DFT results

| Crystal | Symmetry | Case | Functional | Remark | Result |
|---|---|---|---|---|---|
| B1 tantalum carbide | - | +2% uniaxial strain along [111], other dimensions held | DFT-LDA | - | theoretical band gap E_g 0.00 eV |
| yttrium scandium indium nitride YSc2InN4 | R-3m, No. 166 | - | DFT (PBEsol) | without LO-TO splitting | highest-frequency Γ mode without LO–TO splitting 609 1/cm |
| AlInPSb | Pmm2, No. 25 | +2% biaxial strain in the (001) plane, other dimensions held | revPBE+D3(BJ) | without LO-TO splitting | highest-frequency Γ mode without LO–TO splitting 357 1/cm |
| Mg6O12STe | R-3, No. 148 | - | SevenNet-l3i5 (machine-learned potential) | without LO-TO splitting | highest-frequency Γ mode without LO–TO splitting 787 1/cm |
| thallium gallium diselenide | I222, No. 23 | +3% uniaxial strain along [010], other dimensions held | DFT (PBE) | - | electron effective mass m* 0.25 m_0 |
| AgGaSSe | P-6m2, No. 187 | - | r2SCAN+D4+SOC | - | DOS near E_F (about ±0.2 eV) 0.398 states/eV per atom |
| marcasite-type ruthenium diarsenide | Pnnm, No. 58 | -0.75% uniaxial strain along [010] | DFT (PBE) | - | electron effective mass m* 0.72 m_0 |
| Ti2NbCN2 | Amm2 | -1% biaxial strain in the (100) plane | PET-OMAD-S (machine-learned potential) | - | cell volume per atom 9.8 Å3/atom |